Simulation summary

formula	space group	theory	result
orthorhombic KAs	P2_12_12_1	r2SCAN+rVV10 and r2SCAN	elastic stiffness C44 6.9 GPa; elastic stiffness C55 15.4 GPa; elastic stiffness C66 5.0 GPa
orthorhombic BaLaAlO4	P2_12_12_1	DFT (r2SCAN)	elastic stiffness C44 49.5 GPa; elastic stiffness C55 66.0 GPa; elastic stiffness C66 41.8 GPa
trigonal Y3Ga5SiO14	P3	DFT (r2SCAN)	elastic stiffness C15 16.3 GPa
CaAl2Si2O8	P21	DFT (r2SCAN)	elastic stiffness C46 3.8 GPa